Computed values

Calculations on the Frank partial of vacancy type in Si (Fd-3m) (Burgers vector 1/3⟨111⟩, line along ⟨110⟩, fault plane (111), core structure: 5/7 ring, with every atom fourfold, dipole array with cores 16 Å apart) with r²SCAN (remark: not checked against measurements) yield a dislocation core energy per unit length (core radius r_c = b) of 0.796 eV/Å, an E_core + E_el + E_SF per unit length of dislocation of 1.138 eV/Å, a coefficient of ln(R/r_c) in the elastic energy per unit length of 0.439 eV/Å and a volume change per unit length of dislocation of 0.5 Å³/Å.
Calculations on the ⟨100⟩ edge dislocation in W (Im-3m) (Burgers vector ⟨100⟩, line along ⟨011⟩, glide plane (011), dipole array with cores 20 Å apart) with GGA-PBEsol (remark: not checked against measurements) yield a dislocation core energy per unit length (core radius r_c = b) of 0.968 eV/Å, a total dislocation energy per unit length, core plus elastic of 3.017 eV/Å, a coefficient of ln(R/r_c) in the elastic energy per unit length of 1.102 eV/Å and a volume change per unit length of dislocation of 4.6 Å³/Å.
Calculations on the Lomer dislocation in indium phosphide (F-43m) (Burgers vector 1/2⟨110⟩, line along ⟨110⟩, glide plane (001), core structure: 5/7 ring, dipole array with cores 21 Å apart) with r²SCAN (remark: not checked against measurements; the crystal between the cell's cores is strongly sheared) yield a mean core energy of the In and P cores for a core radius of one Burgers vector of 0.244 eV/Å, a dislocation line energy (core + elastic), average of the In and P cores of 0.945 eV/Å, a coefficient of ln(R/r_c) in the elastic energy per unit length of 0.450 eV/Å and an average excess volume per unit length of the In-core and P-core dislocations of 1.9 Å³/Å.
With r²SCAN, we obtain for the perfect 60° dislocation in ZnSe (F-43m) (Burgers vector 1/2⟨110⟩, line along ⟨110⟩, glide plane (111), core structure: glide set, with a 5/7 ring and a single period, dipole array with cores 20 Å apart) (remark: not checked against measurements; depends a little on where the elastic correction puts the line) a mean core energy of the Se and Zn cores for a core radius of one Burgers vector of 0.475 eV/Å.
Calculations on the 30° Shockley partial in CdTe (F-43m) (Burgers vector 1/6⟨112⟩, line along ⟨110⟩, glide plane (111), core structure: shuffle set, without the glide set's core column, dipole array with cores 21 Å apart) with r²SCAN (remark: not checked against measurements; the cell has little or no gap, so it may not be converged) yield a mean core energy of the Cd and Te cores for a core radius of one Burgers vector of 0.349 eV/Å and a total energy per unit length of dislocation line, E_core + E_el + E_SF, Cd/Te core average of 0.453 eV/Å.
Calculations on the vacancy-type Frank partial dislocation in gallium arsenide (F-43m) (b = 1/3⟨111⟩, line direction ⟨110⟩, stacking fault on (111), lowest-energy core structure found, dislocation dipole array with core separation 18 Å) with r²SCAN (remark: not checked against measurements; a split core, whose energy depends on the cell) yield a mean core energy of the As and Ga cores for a core radius of one Burgers vector of 0.638 eV/Å and a total energy per unit length of dislocation line, E_core + E_el + E_SF, As/Ga core average of 0.882 eV/Å.
With r²SCAN, we obtain for the positive Frank partial dislocation in carbon (Fd-3m) (Burgers vector 1/3⟨111⟩, line along ⟨110⟩, fault plane (111), core structure: 5/7 ring, with every atom fourfold, dipole array with cores 13 Å apart) (remark: not checked against measurements) a dislocation core energy per unit length (core radius r_c = b) of 2.867 eV/Å, an E_core + E_el + E_SF per unit length of dislocation of 3.856 eV/Å, a coefficient of ln(R/r_c) in the elastic energy per unit length of 1.253 eV/Å and a volume change per unit length of dislocation of 1.9 Å³/Å.
With GGA-PBEsol, we obtain for the prismatic ⟨a⟩ edge dislocation in Zr (P63/mmc) (Burgers vector 1/3⟨11-20⟩, line along [0001], glide plane (1-100), dipole array with cores 25 Å apart) (remark: not checked against measurements; includes a splitting whose width the cell sets) a dislocation core energy per unit length (core radius r_c = b) of 0.265 eV/Å.